Simulation summary

harmonic transition-state theory on optB88-vdW//rev-vdW-DF2 gives the reaction Ta(CH₃)₃Cl₂* → Ta(CH₂)(CH₃)₂Cl₂* + H* on Al-terminated Al₃Ta(110) precovered with 5.0 C₂H₅ per nm² (1.4 nm² surface supercell) (remark: the same calculation in rev-vdW-DF2 missed its lab check on clean surfaces' barriers; the layer rearranges into a higher form than its reference, and a lower one may exist; a lower path may have been missed; may be too fast, as any rise to the separated fragments isn't counted) a log10 kf(200 °C) in s⁻¹ of -9.4, a log10 kf(300 °C) in s⁻¹ of -5.8, a log10 kf(400 °C) in s⁻¹ of -3.2 and a log10 of the reactive sticking probability at 300 °C, assuming no blocking by the layer of -18.0. LAK on r2SCAN geometries predicts that an O atom (bonded to 2 In and 2 Ga at 1.83 to 2.22 Å) in amorphous In-Ga-Zn-O (In:Ga:Zn = 3:2:1) (no defects, quench #5) (remark: such values missed their lab check; a learned potential made the glass) has a ¹⁷O quadrupole coupling constant (C_Q) of -2.91 MHz.